Computed values

At the RPBE//r2SCAN+rVV10 level, the reaction HfCp(NMe2)3 → Hf(C5H5)(NMe2)2* + NMe2* (HfCp(NMe2)3 = (cyclopentadienyl)tris(dimethylamido)hafnium) on Ru(0001), with a full layer of H in fcc hollows (1.01 nm² cell) (remark: r2SCAN+rVV10 missed its lab check on barriers; a lower, reacted state exists; an approximate top, which may be no true saddle; crowded by its periodic images) shows an activation barrier from the adsorbed state of 2.58 eV.
According to r2SCAN+rVV10, the reaction HfCl4 → HfCl3* + Cl* at a full inhibitor layer of (dimethylamino)trimethylsilane (bound by SiMe3(NMe2) → SiC5H14N* + ½ H2; 1.9 per nm²) on Cu (110), bare (1.08 nm² cell) (remark: not checked against measurements; from a constrained structure, not a true saddle; the inhibitors move aside, over an unknown barrier) has a ΔE_TS (vs. separated reactants) of -0.53 eV, an activation barrier from the adsorbed state of 0.66 eV and a change in transition-state energy due to the inhibitor (inhibited − uninhibited, most favorable site on each) of 1.40 eV.
According to optB88-vdW//r2SCAN+rVV10, the reaction Hf(NMe2)4 → C8H23HfN4* + H* (by C-H scission; Hf(NMe2)4 = tetrakis(dimethylamido)hafnium) at a full inhibitor layer of phenol (bound by phenol → C6H5O* + ½ H2; 2.7 per nm²) on bare W(110) (1.48 nm² cell) (remark: not checked against measurements) has a ΔE_TS (vs. separated reactants) of -0.31 eV, an activation barrier from the adsorbed state of 0.87 eV and a change in transition-state energy due to the inhibitor (inhibited − uninhibited, most favorable site on each) of 2.61 eV.
According to r2SCAN+rVV10, the reaction O-H* + RuCpEt(CO)2 → O-Ru(C5H5)(CO)2* + C2H6 (RuCpEt(CO)2 = dicarbonyl(cyclopentadienyl)(ethyl)ruthenium) at a full inhibitor layer of acetic acid (bound by AcOH + OH* → C2H3O2* + H2O; 3.4 per nm²), less one molecule per cell, on amorphous SiO2 with 4.1 OH per nm² (1.45 nm² cell) (remark: one patch of a glass that a learned potential made; the slab has a lower form) has a length of the reacting H–C bond in the transition-state structure of 1.29 Å, a length of the reacting Ru–O bond in the transition-state structure of 3.15 Å, a length of the reacting O–H bond in the transition-state structure of 1.43 Å and a length of the reacting Ru–C bond in the transition-state structure of 2.42 Å.
At the transition-state theory on rev-vdW-DF2//r2SCAN+rVV10 level, bis(acetylacetonato)dioxomolybdenum adsorbed on a full inhibitor layer of butanethiol (bound by BuSH → C4H9S* + ½ H2; 5.6 per nm²) on clean TiN(100) surface (1.78 nm² cell, gas at 10 Pa) (remark: not checked against measurements; its electronic state is in doubt; the reference layer relaxed to a lower form; with estimated vibrations) shows a log10 of the equilibrium fractional coverage by the intact molecule at 250 °C, ignoring reactions of -10.4.
According to transition-state theory on optB88-vdW//r2SCAN+rVV10 (no better than guessing on published processes), the initial uptake of tetrakis(dimethylamido)titanium with no inhibitor on ruthenium native-oxide model, a disordered RuO2 layer on Ru(0001) with an OH density of 3.8 per nm², against amorphous SiO2 with an OH density of 4.1 per nm² (precursor at 10 Pa) (remark: r2SCAN+rVV10 missed its lab check on sticking probabilities; first steps on ideal surfaces, not a film's selectivity; one patch of a glass that a learned potential made; the slab has a lower form; this approach missed its lab check on selectivity; uptake on SiO2 may be too high; uptake on oxidised Ru may be too high) has a log10(rate on oxidised Ru / rate on SiO2) at 150 °C of 0.0, a log10(rate on oxidised Ru / rate on SiO2) at 250 °C of 0.0 and a log10(rate on oxidised Ru / rate on SiO2) at 350 °C of 0.0.
At the r2SCAN+rVV10 level, the reaction Ru(acac)3 → Ru(acac)2* + acac* (Ru(acac)3 = tris(acetylacetonato)ruthenium) on hydroxylated monoclinic ZrO2(-111) facet bearing 4.5 bridging OH groups per square nanometer (1.33 nm² cell) (remark: this method missed its lab check on barriers; a lower, reacted state exists) shows an activation barrier from the adsorbed state of 0.85 eV.
At the transition-state theory on ωB97M-V//r2SCAN+rVV10 level, the reaction C6H15OSi* + H2 → C6H16OSi + H* at a full inhibitor layer of butyl(dimethylamino)dimethylsilane (bound by SiMe2(nBu)(NMe2) + H* → SiC6H15* + C2H7N; 2.7 per nm²) on a-Al2O3 (7.2 OH/nm²) (1.11 nm² cell, gas at 10 Pa) (remark: r2SCAN+rVV10 missed its lab check on layers' densities and losses; one patch of a glass that a learned potential made; the slab has a lower form) shows a lg(r_net / s⁻¹) per site, competing pathways excluded, T = 150 °C of -20.4, a lg(r_net / s⁻¹) per site, competing pathways excluded, T = 250 °C of -16.1, a lg(r_net / s⁻¹) per site, competing pathways excluded, T = 350 °C of -13.1 and a lg(r_net / s⁻¹) per site, competing pathways excluded, T = 450 °C of -10.9.
At the transition-state theory on HSE06-D3(BJ)//r2SCAN+rVV10 level, (tert-butyl)phosphine adsorbed on H-covered Si0.5Ge0.5(100)-(2×1) in which both atoms of every dimer carry one H each (1.22 nm² cell, gas at 10 Pa) (remark: not checked against measurements; one random arrangement of the alloy) shows a log10 of the equilibrium fractional coverage by the intact molecule at 250 °C, ignoring reactions of -8.1.
According to HSE06-D3(BJ)//r2SCAN+rVV10, the reaction [C2H3O2]* + MoCl5 → Cl* + [C2H3O2]MoCl4* at a full inhibitor layer of acetic acid (bound by AcOH + OH* → C2H3O2* + H2O; 4.1 per nm²), less one molecule per cell, on amorphous MoO3 with 4.1 OH per nm² (a model of molybdenum's native oxide) (1.46 nm² cell) (remark: not checked against measurements; an unconfirmed saddle; one patch of a glass that a learned potential made; the reference layer relaxed to a lower form) has an activation barrier from the adsorbed state of 1.07 eV.
According to r2SCAN+rVV10, the reaction Ru(EtCp)2 → C14H17Ru* + H* (by C-H scission; Ru(EtCp)2 = bis(ethylcyclopentadienyl)ruthenium) at a full inhibitor layer of aniline (bound by aniline → C6H6N* + H*; 2.7 per nm²), less one molecule per cell, on clean NiSi(010) (Pnma setting, b the shortest axis) (1.13 nm² cell) (remark: the slab has a lower form) has a length of the reacting C–H bond in the transition-state structure of 1.58 Å, a length of the reacting H–Ni bond in the transition-state structure of 1.58 Å and a length of the reacting C–Ni bond in the transition-state structure of 2.01 Å.
According to HSE06-D3(BJ)//r2SCAN+rVV10, the reaction O-H* + MoO2(acac)2 → O-MoO(OH)(acac)2* (MoO2(acac)2 = bis(acetylacetonato)dioxomolybdenum) on Cu native-oxide surrogate, Cu2O(100) with 5.6 bridging OH per square nanometer (1.43 nm² cell) (remark: not checked against measurements) has a reaction energy to the adsorbed products relative to the separated reactants (annealed surface) of -1.37 eV.
According to transition-state theory on r2SCAN+rVV10, the reaction [C7H17NO2Si]H* + Hf(NMe2)4 → [C7H17NO2Si]Hf(NMe2)3* + HNMe2 (Hf(NMe2)4 = tetrakis(dimethylamido)hafnium) at a full inhibitor layer of (3-aminopropyl)triethoxysilane (bound by APTES + H* → SiC7H18NO2* + C2H6O; 1.7 per nm²), less one molecule per cell, on a-HfO2 (6.7 OH/nm²) (1.19 nm² cell, gas at 10 Pa) (remark: not checked against measurements; one patch of a glass that a learned potential made; the reference layer relaxed to a lower form; with estimated vibrations) has a lg(r_net / s⁻¹) per site, competing pathways excluded, T = 150 °C of -8.2, a lg(r_net / s⁻¹) per site, competing pathways excluded, T = 250 °C of -7.6 and a lg(r_net / s⁻¹) per site, competing pathways excluded, T = 350 °C of -7.2.
At the r2SCAN+rVV10 level, the reaction MoO2Cl2 → MoO2Cl* + Cl* at a full inhibitor layer of acetylacetone (enol) (bound by Hacac + OH* → C5H7O2* + H2O; 2.8 per nm²), less one molecule per cell, on native cobalt oxide, modelled as wurtzite CoO(0001) with 5.7 bridging OH/nm² (1.40 nm² cell) (remark: not checked against measurements; from a constrained structure, not a true saddle) shows a ΔE_TS (vs. separated reactants) of -2.55 eV and a change in transition-state energy due to the inhibitor (inhibited − uninhibited, most favorable site on each) of -0.07 eV.
According to HSE06-D3(BJ)//r2SCAN+rVV10, H2 adsorbed on amorphous Si3N4 with 4.3 NH2 and 4.3 NH per nm², carrying the product of N-H* + CoCp2 → N-Co(C5H5)* + CpH (1.16 nm² cell) (remark: not checked against measurements; a bond of the adsorbed molecule is much longer than in the gas; includes a rearrangement of the surface; one patch of a glass that a learned potential made; the precursor's own reaction is doubtful; the reference surface relaxed to a lower form; the slab has a lower form) has a molecular adsorption energy, E(surface + molecule) − E(surface) − E(molecule) of -0.32 eV.
According to transition-state theory on r2SCAN+rVV10, the reaction Mo(PhEt)(PhEt·H)* + H2 → MoH(PhEt)(PhEt·H)* + H* (with that H on an atom that held the fragment) on amorphous Ta2O5 at 4.7 OH·nm⁻² bearing the O-Mo(PhEt)(PhEt·H)* species left when Mo(PhEt)2 reacts with O-H* and the H goes onto one ethylbenzene ring (1.27 nm² cell, gas at 10 Pa) (remark: not checked against measurements; a higher saddle may lie on the way; a lower path may exist; includes a rearrangement of the surface; one patch of a glass that a learned potential made; the adsorbed and transition states count from slightly different forms of the surface; the precursor's own reaction is doubtful; the product can fall back, so it assumes a further step that takes 1 s; the reference surface isn't in its lowest form; the slab has a lower form; the surface rearranged as it relaxed; with estimated vibrations) has a lg(r_net / s⁻¹) per site, competing pathways excluded, T = 150 °C of -20.7, a lg(r_net / s⁻¹) per site, competing pathways excluded, T = 250 °C of -18.4, a lg(r_net / s⁻¹) per site, competing pathways excluded, T = 350 °C of -16.9 and a lg(r_net / s⁻¹) per site, competing pathways excluded, T = 450 °C of -15.8.
At the rev-vdW-DF2//r2SCAN+rVV10 level, H2 adsorbed on a full inhibitor layer of methanesulfonic acid (bound by MeSO3H → CH3SO3* + ½ H2; 5.9 per nm²) on bare Mo(110) (1.54 nm² cell) (remark: r2SCAN+rVV10 missed its lab check on layers' densities and losses) shows a molecular adsorption energy, E(surface + molecule) − E(surface) − E(molecule) of -0.24 eV.
At the optB88-vdW//r2SCAN+rVV10 level, the reaction Mo(C6H6)2 → Mo(C6H6)* + C6H6* on bare TaN(100), cubic phase, distorted (1.54 nm² cell) (remark: r2SCAN+rVV10 missed its lab check on barriers; a structure isn't fully relaxed; from a constrained structure, not a true saddle; its electronic state is in doubt; the ideal slab's distortion is peculiar to this cell) shows a ΔE_TS (vs. separated reactants) of -1.11 eV.
At the transition-state theory on rev-vdW-DF2//r2SCAN+rVV10 level, the reaction Si-H* + MoF6 → Si-MoF5* + HF on hydrogen-terminated 4H-SiC(0001) surface with one H bonded to each topmost Si (0.98 nm² cell, gas at 10 Pa) (remark: this method missed its lab check on sticking probabilities; an electron probably moves on adsorption; its electronic state is in doubt; on the hexagonally stacked one of this polytype's two terraces; with estimated vibrations) shows a log10 of the rate constant from the adsorbed state in s⁻¹ at 250 °C of -12.5.
At the transition-state theory on r2SCAN+rVV10 level, bis(ethylcyclopentadienyl)ruthenium adsorbed on a full inhibitor layer of acetic acid (bound by AcOH + OH* → C2H3O2* + H2O; 3.8 per nm²) on disordered RuO2 layer on Ru(0001), with 3.8 OH per nm² (a model of ruthenium's native oxide) (1.57 nm² cell) (remark: not checked against measurements; one patch of a glass that a learned potential made; with estimated vibrations) shows an Arrhenius E_des for intact molecular desorption at 250 °C of 1.08 eV, a log10 of the attempt frequency for molecular desorption in s⁻¹ at 250 °C of 18.2, a 150 °C rate constant for desorption as the intact molecule, as log10(k/s⁻¹) of 5.4, a 250 °C rate constant for desorption as the intact molecule, as log10(k/s⁻¹) of 7.8 and a 350 °C rate constant for desorption as the intact molecule, as log10(k/s⁻¹) of 9.5.
According to r2SCAN+rVV10, the reaction N-H* + Hf(MeCp)2Me(OMe) → N-Hf(MeCp)2(OMe)* + CH4 (Hf(MeCp)2Me(OMe) = methoxo(methyl)bis(methylcyclopentadienyl)hafnium) on NH2- and H-passivated Si(100)-(2×1) with one of each on every dimer and the NH2 groups lined up on a single side of the row (1.18 nm² cell) has a d_TS(H–C) of the bond formed in the reaction of 1.46 Å, a d_TS(Hf–N) of the bond formed in the reaction of 2.32 Å, a N–H separation at the saddle point for the bond that breaks of 1.24 Å, a Hf–C separation at the saddle point for the bond that breaks of 2.65 Å, a lower bound on ν_imag of the transition state of 1127 cm⁻¹ and a ZPE correction to E_TS (reference: separated reactants) of -0.03 eV.